First-principles data

HSE06 predicts that half-Heusler NiTiSb has a density of states within about 0.2 eV of the Fermi level of 0.608 states/eV per atom and a mean Fermi velocity of 4.271 10⁵ m/s.

r2SCAN predicts that tetragonal BeMgCd₂Te₄ (beryllium magnesium cadmium telluride) (No. 111) (under biaxial strain of -1.6% in the (001) plane) has a computed band gap of 2.02 eV.

PBEsol gives Hg3Zn3Se2S2Te2 (Cm) a bulk modulus of 55 GPa.

HSE06 gives tetragonal HgLi₂SiSe₄ (No. 121) a computed band gap of 2.22 eV.

MACE-MPA-0 (machine-learned potential) predicts that YCuMo2O8 (P-1) has a shear modulus (Hill average) of 39.04 GPa, a Young's modulus (Hill average) of 100.3 GPa, a Poisson's ratio (Hill average) of 0.285, a longitudinal speed of sound in a polycrystal of 5.150 km/s, a transverse speed of sound in a polycrystal of 2.826 km/s and an elastic Debye temperature of 395.2 K.

TM gives Y2MnCo2 (Immm) a density of states within about 0.2 eV of the Fermi level of 1.080 states/eV per atom, a spin polarisation near the Fermi level of -32.88 % and a largest spin moment on one atom of 2.707 μB.

SCAN gives cubic intermetallic MgSn₃ (No. 221) a volume of 25.2 Å³/atom.

HSE06 gives monoclinic ordered In₀.₅Al₀.₂₅Ga₀.₂₅P₀.₇₅As₀.₂₅ (No. 8) a computed band gap of 1.77 eV.

LDA predicts that orthorhombic N (No. 71) (under 1.5 GPa pressure) (remark: doubtful: it relaxed to a cell whose proportions differ from the given one's by over 8%) has a volume of 14.4 Å³/atom.

BEEF-vdW gives Fe2SnPb (Imm2) an energy of formation of 0.22 eV/atom.

TASK gives ScInS2 (R-3m) a hole mass (harmonic mean over directions) of 0.320 m_e.

MACE-MPA-0 (machine-learned potential) predicts that orthorhombic Ga₃Al₂N₃O₃ (No. 25) has a transverse speed of sound in a polycrystal of 3.251 km/s and an elastic Debye temperature of 469.4 K.

BEEF-vdW gives monoclinic InAt₃ (No. 12) a volume of 49.8 Å³/atom.

TPSS gives orthorhombic AgNbSe₃ (silver niobium selenide) (No. 63) a density of states within about 0.2 eV of the Fermi level of 0.104 states/eV per atom.

HSE06 gives tetragonal intermetallic Al₃TiRh₄ (No. 123) an energy of formation of -1.29 eV/atom.

HISS+SOC predicts that monoclinic PbGeO₄ (No. 14) has a mean electron mass of 0.19 m_e.

rVV10 gives monoclinic ordered AuAlSe₀.₅S₁.₅ (No. 6) a hole mass (harmonic mean over directions) of 0.331 m_e, a shear modulus (Hill average) of 15.76 GPa, a Young's modulus (Hill average) of 39.82 GPa, a highest zone-centre vibration of the computed cell of 471.9 cm⁻¹, an energy of mixing from AuAlS2 and AuAlSe2 in the Pccm structure of 1.288 meV/atom and a Poisson's ratio (Hill average) of 0.263.

r2SCAN gives tetragonal GaGe (gallium germanide) (No. 129) (remark: doubtful: it includes the strain energy of another functional's geometry) an energy of formation of 0.34 eV/atom.

PBEsol gives rhombohedral ordered In₀.₃₇₅Ga₀.₃₇₅Al₀.₂₅As (No. 160) an energy of formation of -0.27 eV/atom.

LDA predicts that tetragonal ordered Ga₀.₅Al₀.₅N (No. 129) (under biaxial strain of -0.8% in the (001) plane) has a volume of 8.6 Å³/atom.

PBEsol predicts that cubic intermetallic VMnAl₂ (No. 216) (uniaxially strained by -1% along [110]) has a computed band gap of 0.27 eV.

r²SCAN+D3(BJ) gives Zr3TeSe5 (P31m) (on the lattice of Ti3TeSe5) a density of states within about 0.2 eV of the Fermi level of 0.190 states/eV per atom.

HSE06 gives CSi9 (I-4) a computed band gap of 1.35 eV.

OFR2 gives rhombohedral Na₂PbCdCl₆ (sodium lead cadmium chloride) (No. 146) (uniaxially strained by +1.5% along [11̄00]) a computed band gap of 3.57 eV.